Formula, Space group, Method, Result, experimental value
Cs2KMnF6, I4/mmm, r2SCAN+U, density 4.26 g/cm³; energy above competing phases -27 meV/atom, "density = 4.25 g/cm³ (powder, X-ray diffraction)"
Ba2BiFeO6, R-3m, r2SCAN+U, magnetic moment 0.0 μB/atom, -